DFT results

Q: What does r2SCAN give for the 90° basal-plane Shockley partial in hexagonal gallium(III) nitride (GaN) (space group P63mc) (b = 1/3⟨1-100⟩, ξ ∥ ⟨11-20⟩, gliding on (0001), best core geometry from the search, dipole configuration under periodic boundary conditions, core spacing 15 Å) (remark: not checked against measurements)?
A: The shortest Ga-N bond (at the N core) is 1.86 Å and the longest Ga-N bond (at the N core) is 2.02 Å.